{"compound": "gas-phase reaction CH3CH2SH + Si(OCH3)(OSiH3)3 → CH3OH + Si(OSiH3)3(SCH2CH3)", "system": "second reactant: a molecular model of a methoxy group; surface modeled: silica", "method": "ωB97M-V//ωB97X-D3(BJ)", "remark": "not checked against measurements", "reaction enthalpy at 298 K [kJ/mol]": 58.8, "Gibbs energy of reaction at 100 °C and 1 bar [kJ/mol]": 70.6, "Gibbs energy of reaction at 200 °C and 1 bar [kJ/mol]": 73.8, "Gibbs energy of reaction at 300 °C and 1 bar [kJ/mol]": 76.9, "Gibbs energy of reaction at 400 °C and 1 bar [kJ/mol]": 80.0}
{"compound": "alpha-quartz silicon(IV) oxide", "space_group": "P3₂21", "system": "Au interstitial, +2 charge state, S = 1/2, symmetry close to C2", "method": "PBEsol on HSE06 geometries", "net spin on all the Au atoms [electrons]": 0.50, "net spin on all the O atoms [electrons]": 0.50, "net spin on all the Si atoms [electrons]": 0.00}
{"compound": "cubic gallium monophosphide", "system": "substitutional Na impurity at the Ga site", "method": "r2SCAN with HSE06 band edges + a polaron self-interaction correction", "remark": "may be too deep", "transition level above valence band (-1/-2) [eV]": 0.99, "transition level below conduction band (-1/-2) [eV]": 1.27}
{"compound": "isolated system of one neutral sulfur atom and one neutral yttrium atom", "system": "pair energy minus the sum of the isolated-atom energies, lowest state found", "method": "scalar-relativistic LDA", "remark": "not checked against measurements", "interaction energy (1.1 Å apart) [eV]": 74.74, "interaction energy (1.2 Å apart) [eV]": 48.03, "interaction energy (1.3 Å apart) [eV]": 30.77, "interaction energy (1.4 Å apart) [eV]": 18.81, "interaction energy (1.5 Å apart) [eV]": 10.51, "interaction energy (1.6 Å apart) [eV]": 4.484}
{"compound": "a-Al₂O₃ substrate with 7.2 OH per nm² after the Ru(DMBD)(CO)₃ precursor has reacted to give surface-bound Ru(DMBD)(CO)₂ and free CO", "system": "reaction Ru(dmbd)(CO)2* + H2 → Ru(dmbd)(CO)(H2)* + CO (with the co-reactant's H-H bond parted), 1.11 nm² supercell, gas pressure 10 Pa", "method": "transition-state theory on HSE06-D3(BJ)//r2SCAN+rVV10", "remark": "not checked against measurements; one patch of a glass that a learned potential made; the slab has a lower form; with estimated vibrations", "log10 of the rate constant of the reaction from the adsorbed state in s⁻¹ (250 °C)": -6.3}
{"compound": "Ni_6 cluster adsorbed on Cu(100)", "system": "lowest-energy structure lying parallel to the surface", "method": "r2SCAN+rVV10", "shortest Ni-Ni distance within the cluster [Å]": 2.29, "shortest distance to a surface Cu atom [Å]": 2.39, "net Bader charge on the cluster [e]": -0.16, "net Hirshfeld spin moment on the cluster [μB]": 4.9, "adhesion energy against the free cluster frozen in this shape (positive if bound) [eV]": 13.08}
{"compound": "gaseous Mn(CO)2⁺", "system": "cation of: dicarbonylmanganese", "method": "ωB97M-V//ωB97X-D3(BJ)", "ground-state spin multiplicity": 5}
{"compound": "additional La atom in carbon-doped oxide (SiCOH) with one methyl per Si atom", "system": "charge state +2, averaged over the lowest-energy site in each cell", "method": "DFT-r2SCAN", "remark": "this method missed its lab check; the glass is a bond-switching model", "distance from La to its nearest atom [Å]": 2.52}
{"compound": "normal O site near the interface of an amorphous HfO₂ film on amorphous In₃GaZn₂O₈", "system": "1.1 Å into the amorphous HfO2 from interface 1, total charge +1, reaction: O-H → H on another O, sought towards the channel's middle", "method": "r2SCAN + transition-state theory with a kT/h prefactor", "remark": "one path at one site in one model; an end point may not be fully relaxed; not checked against measurements", "log10 of the zero-point-corrected forward rate per second (at 125 °C)": 1.2, "log10 of the zero-point-corrected forward rate per second (at 400 °C)": 6.2, "log10 of the zero-point-corrected reverse rate per second (at 125 °C)": 8.6, "log10 of the zero-point-corrected reverse rate per second (at 400 °C)": 10.6}
{"compound": "hydrogenated amorphous silicon nitride (a-SiN:H, 20 at.% H, Si₄₄N₆₂H₂₆ supercell)", "system": "reaction Si-N + H2O → Si-OH + H-N of one molecule with one Si-N bond, site: one bond selected for low TS energy, length: 1.74 Å, attacked Si neighbours: 4 N, leaving N neighbours: 1 H + 2 Si, angles to the bond at N: 115°, 124°", "method": "PBE0-D3(BJ) on r2SCAN+rVV10 geometries", "remark": "the glass is a bond-switching model; the attacked bond doesn't fully break", "calculated gap of the cell at Γ (at the transition state) [eV]": 5.97, "calculated gap of the cell at Γ (in the product) [eV]": 6.06}
{"compound": "amorphous InGaZnO_x (In/Ga/Zn molar ratio 2/1/1)", "system": "O atom (bonded to 1 In, 1 Ga and 1 Zn at 1.81 to 2.06 Å), no defects, quench #2", "method": "LAK on r2SCAN geometries", "remark": "such values missed their lab check; a learned potential made the glass", "quadrupole coupling C_Q of ¹⁷O [MHz]": 3.73}
{"compound": "monoclinic zirconium oxide", "space_group": "P2₁/c", "system": "complex formed by a native O interstitial and a substitutional Ti impurity at the Zr site, charge 0, C1 symmetry, local vibrational mode: the only one, mainly a stretch of O-O", "method": "DFT-r2SCAN", "remark": "its lab check passed, but had no case like this; the structure may be metastable in r2SCAN", "isotope shift of the harmonic wavenumber (¹⁸O in place of ¹⁶O at the defect's O) [cm-1]": -25.2, "isotope shift of the harmonic wavenumber (¹⁸O in place of ¹⁶O at an O 1.47 Å from the defect's O) [cm-1]": -24.4}
{"compound": "baddeleyite-type hafnium dioxide", "system": "complex formed by the H interstitial and a substitutional Ti impurity at the Hf site, ground-state configuration in each charge state", "method": "DFT-HSE06", "remark": "not checked against measurements", "relaxation volume (charge +1, Fermi level at the valence band top) [Å³]": -3.1, "relaxation volume (charge +1, Fermi level at the conduction band bottom) [Å³]": -3.1, "slope of the formation energy with tensile biaxial strain in the (001) plane (charge +1, Fermi level at the valence band top) [meV/%]": 91, "slope of the formation energy with tensile strain under uniaxial stress along [100] (charge +1, Fermi level at the valence band top) [meV/%]": 45}
{"compound": "wurtzite aluminium nitride", "system": "complex formed by a missing Al atom and a substitutional O impurity at the N site, charge +1, spin 3/2, about Cs symmetry, nucleus: N with 3 Al at 1.88 to 1.90 Å, with the most spin, mean of 3 alike", "method": "DFT-HSE06", "remark": "a state with opposed spins is lower; the ground state is unsure", "isotropic ¹⁴N hyperfine coupling a [MHz]": 8.62, "axial ¹⁴N hyperfine coupling b (A∥ = a + 2b) [MHz]": 12.6, "quadrupole coupling eQVzz/h of ¹⁴N [MHz]": 5.74, "field-gradient asymmetry η": 0.01, "net spin on the atom (in its Voronoi cell) [electrons]": 0.855, "net s spin on the atom (in its PAW sphere) [electrons]": 0.020}
{"compound": "the gas-phase protolysis RhCp(CO)2 + HCl → RhCl(CO)2 + CpH", "method": "ωB97X-D3(BJ)", "Rh-C distance (reacting bond in the first reactant) [Å]": 2.23, "Rh-C Mayer bond order (reacting bond in the first reactant)": 1.68, "Hirshfeld charge on the Rh in the first reactant [e]": 0.21, "H-Cl distance (reacting bond in the second reactant) [Å]": 1.28, "H-Cl Mayer bond order (reacting bond in the second reactant)": 0.99}
{"compound": "step in which adsorbed CH₃CCH and adsorbed O react to give adsorbed CH₂CCH and adsorbed OH on Mo(110)", "method": "rev-vdW-DF2", "remark": "not checked against measurements", "reaction energy (each species adsorbed separately) [eV]": 1.23}
{"compound": "the gas-phase ion-pair formation e⁻ + PbCl → Pb⁺ + Cl⁻ + e⁻", "method": "r2SCAN-D4//ωB97X-D3(BJ)", "remark": "not checked against measurements", "thermochemical threshold energy at 0 K [eV]": 6.89}
{"compound": "surface reaction cyclo[CH(SiI₂)CHCHCHCH]* → cyclo[CH(SiI)CHCHCHCH]* + I* over the Si-terminated (101̄2) plane of NbSi₂", "method": "harmonic transition-state theory on optB88-vdW//rev-vdW-DF2", "remark": "the same calculation in rev-vdW-DF2 missed its lab check on barriers; a bond is so stretched that an adsorbate may be little more than its pieces", "log10 of the forward rate constant in s⁻¹ (200 °C)": 10.6, "log10 of the forward rate constant in s⁻¹ (300 °C)": 10.9, "log10 of the forward rate constant in s⁻¹ (400 °C)": 11.1}
{"compound": "isolated system of one neutral bromine atom and one neutral indium atom", "system": "pair energy minus the sum of the isolated-atom energies, lowest state found", "method": "scalar-relativistic Hartree-Fock", "remark": "not checked against measurements", "interaction energy (0.3 Å apart) [eV]": 10277.7, "interaction energy (0.35 Å apart) [eV]": 6970.4, "interaction energy (0.4 Å apart) [eV]": 4943.8, "interaction energy (0.45 Å apart) [eV]": 3478.4, "interaction energy (0.5 Å apart) [eV]": 2506.8, "interaction energy (0.6 Å apart) [eV]": 1416.5}
{"compound": "exit-channel complex of the gas-phase HfI₄ + Si₂H₆ → HfHI₃ + SiH₃SiH₂I ligand exchange", "system": "singlet spin state", "method": "ωB97X-D3(BJ)", "Hf-H Mayer bond order (shorter additional bond between the two reactants)": 0.20, "Hf-H distance (longer additional bond between the two reactants) [Å]": 2.22, "Hf-H Mayer bond order (longer additional bond between the two reactants)": 0.18, "total Hirshfeld charge on the first reactant's atoms [e]": -0.05}
{"compound": "Si-N bond scission by aqueous NH₃ in Si(NH₂)₂(OH)-NHSiH₃ (a model cluster for Si3N4)", "system": "with 3 extra explicit water molecules and 1 M etchant, via an associative route", "method": "PBE0-D3(BJ)/SMD//B3LYP-D4", "remark": "this method missed its lab check; ωB97M-V's Si-N barriers are far below those from measured etch rates", "Gibbs energy barrier at 25 °C (largest rise from the reactants or any minimum reached first) [kJ/mol]": 83.1, "log10 of the Eyring rate per bond in s⁻¹ (25 °C, 1 mol/L of etchant)": -1.8}
{"compound": "wurtzite GaN", "space_group": "P63mc", "system": "F on N's site, charge +2, no free-carrier scattering, averaged over directions", "method": "HSE06 (partly with r2SCAN force constants) + T-matrix and Boltzmann transport", "remark": "the same calculation in r2SCAN missed its lab check on dopants that give free carriers; the defect's scattering is probably a little low", "threshold defect concentration (lowering the lattice thermal conductivity at 300 K by 10%) [cm⁻³]": 5.5e+18, "threshold defect concentration (lowering the lattice thermal conductivity at 300 K by 50%) [cm⁻³]": 9.7e+19}
{"compound": "[GaCl₃(H₂O)] + Cl⁻ = [GaCl₄]⁻ + H₂O in water", "method": "ωB97M-V/SMD//B3LYP-D4 with no outer waters", "remark": "this method missed its lab check; the method's mean absolute error on like measurements is 8.1 log units", "log10 of the binding constant at 25 °C": 12.4, "standard Gibbs energy of reaction at 25 °C [kJ/mol]": -70.8}
{"compound": "otherwise H-covered 4H-SiC(0001)", "system": "reaction SiH2(g) + CH3* → CH2(SiH3)* (insertion in a surface bond) at a surface Si atom, a neighbouring Si bears H, 0.98 nm² cell", "method": "ωB97M-V//r2SCAN+rVV10 with a CCSD(T) cluster correction", "remark": "not checked against measurements; a structure isn't fully relaxed", "transition-state energy (relative to the separated reactants) [eV]": 0.73}
{"compound": "gaseous CoCp(CO)", "system": "name: carbonyl(cyclopentadienyl)cobalt", "method": "B2GP-PLYP-D3(BJ)//ωB97X-D3(BJ)", "remark": "this method's mean absolute error is over its lab check's limit; a ground state's spin is unsure", "adiabatic ionization energy [eV]": 7.75}
{"compound": "bcc calcium metal", "system": "at the r2SCAN equilibrium geometry", "method": "DFT-r2SCAN", "remark": "the lattice has imaginary phonons at 295 K in one or more functionals", "mean Fermi velocity [×10⁵ m/s]": 5.24}
{"compound": "diamond cubic elemental silicon", "space_group": "Fd3̄m", "system": "Cd interstitial, charge +1, spin 1/2, about Td symmetry, nucleus: Si with 4 Si at 2.36 Å, 7.08 Å from the atom with the most spin, mean of 4 alike", "method": "DD-PBE0 on HSE06 geometries", "remark": "this charge is never the stable one; probably depends on the cell's size", "net spin on the atom (in its Voronoi cell) [electrons]": 0.001}
{"compound": "amorphous InGaZnO_x (In/Ga/Zn molar ratio 1/2/1)", "system": "O atom (of a hydroxyl; neighbours Ga at 2.03 Å (which has 5 O), Ga at 2.05 Å (5 O), Zn at 2.22 Å (5 O); H at 0.981 Å; 0.98 Å from the defect) at interstitial H (charge +1; as a hydroxyl; nearest metals Ga at 2.4 Å, Ga at 2.4 Å, Zn at 2.4 Å, Ga at 2.7 Å and Zn at 2.9 Å)", "method": "r2SCAN ΔSCF", "remark": "a learned potential made the glass; without the cell's charged background, about 0.2 eV higher per unit of positive charge", "core-level O 1s binding-energy shift (relative to its element's mean in the defect-free film) [eV]": 1.01}
{"compound": "aqueous C6H14NO4⁺", "system": "singlet, protonated at alcohol O ×2, amine N and carboxyl O; ligand, in any protonation state: bicinate", "method": "ωB97M-V/SMD//B3LYP-D4 with no outer waters", "intrinsic atomic orbital charge on the most negative donor atom [e]": -0.64, "intrinsic atomic orbital charge on the most positive H [e]": 0.439}
{"compound": "free-standing (111) slab of polar orthorhombic (Pca21) Hf₀.₅Zr₀.₅O₂ with 5 cation layers", "system": "c-axis polarization, alternating hafnium and zirconium planes, H₂O uptake of 1 per 45 Å² per side", "method": "r2SCAN+rVV10", "remark": "not checked against measurements", "effective coordination number in cation layer 1 (counted from the polarization's positive face)": 5.9, "effective coordination number in cation layer 2 (counted from the polarization's positive face)": 6.7, "effective coordination number in cation layer 3 (counted from the polarization's positive face)": 6.6, "effective coordination number in cation layer 4 (counted from the polarization's positive face)": 6.5, "effective coordination number in cation layer 5 (counted from the polarization's positive face)": 6.0}
{"compound": "amorphous Ta2O5 with 4.7 OH per nm²", "system": "reaction [C4H9O3P]H* + MoCl5 → [C4H9O3P]MoCl4* + HCl at a full inhibitor layer of butylphosphonic acid (bound by BuPO3H2 + OH* → PC4H10O3* + H2O; 4.7 per nm²), 1.27 nm² cell", "method": "rev-vdW-DF2//r2SCAN+rVV10", "remark": "not checked against measurements; one patch of a glass that a learned potential made; the slab has a lower form", "reaction energy (from the separated reactants to the separated products) [eV]": 1.44}
{"compound": "the gas-phase reaction RhCp(CO)(thf) → RhCp(CO) + THF", "system": "thf: tetrahydrofuran", "method": "a collision-limit estimate on ωB97M-V//PBE0-D3(BJ)", "remark": "not checked against measurements; a ground state's spin is unsure", "log10 of an upper bound on the high-pressure rate constant in s⁻¹ (200 °C)": 8.4, "log10 of an upper bound on the high-pressure rate constant in s⁻¹ (300 °C)": 10.3, "log10 of an upper bound on the high-pressure rate constant in s⁻¹ (400 °C)": 11.5}